GeSnSTe (R3m) | MACE-MPA-0 (machine-learned potential) | frequency of the lowest Γ-point optical mode (negative values denote imaginary frequencies): 58.22 cm⁻¹